Calculated properties

r2SCAN+rVV10 gives Cu_6 on TiN(111) with the next N plane completely substituted by O (energetically preferred 3D or upright adsorption geometry) (remark: an idealized termination) a shortest intracluster Cu–Cu distance of 2.25 angstrom, a d<sub>min</sub> to surface O of 1.85 angstrom, a Bader charge transfer from the cluster to the support (positive when the cluster loses electrons) of 1.42 e, a sum of the Hirshfeld spin moments of the cluster atoms of 0.0 Bohr magnetons and a cluster adhesion energy referenced to the unrelaxed gas-phase cluster in its supported shape (positive means bound) of 4.63 eV.
r2SCAN+rVV10 gives Cu_3 on clean monoclinic HfO<sub>2</sub>(-111) (energetically preferred 3D or upright adsorption geometry) (remark: the heaped form may be barely stable, or a saddle) a shortest intracluster Cu–Cu distance of 2.29 angstrom, a d<sub>min</sub> to surface O of 1.95 angstrom, a Bader charge transfer from the cluster to the support (positive when the cluster loses electrons) of 0.13 e, a sum of the Hirshfeld spin moments of the cluster atoms of 0.6 Bohr magnetons and a cluster adhesion energy referenced to the unrelaxed gas-phase cluster in its supported shape (positive means bound) of 3.10 eV.
r2SCAN+rVV10 predicts that a cluster of 4 Cu atoms on the 2×1-reconstructed Si(100) surface with one Cl adsorbed on each dimer atom (energetically preferred 3D or upright adsorption geometry) (remark: an atom lies within the surface) has a shortest intracluster Cu–Cu distance of 2.38 angstrom, a d<sub>min</sub> to surface Cl of 2.26 angstrom, a Bader charge transfer from the cluster to the support (positive when the cluster loses electrons) of 0.33 e, a sum of the Hirshfeld spin moments of the cluster atoms of 0.0 Bohr magnetons and a cluster adhesion energy referenced to the unrelaxed gas-phase cluster in its supported shape (positive means bound) of 5.46 eV.
GGA-PBEsol predicts that Cu_2 cluster on bare TaN(100) with a distorted cubic structure of the substrate (minimum-energy surface-parallel geometry) (remark: a soft, vacancy-free slab, unlike the real crystal) has a shortest intracluster Cu–Cu distance of 2.32 angstrom, a d<sub>min</sub> to surface N of 1.93 angstrom, a Bader charge transfer from the cluster to the support (positive when the cluster loses electrons) of -0.14 e, a sum of the Hirshfeld spin moments of the cluster atoms of 0.0 Bohr magnetons and a cluster adhesion energy referenced to the unrelaxed gas-phase cluster in its supported shape (positive means bound) of 3.37 eV.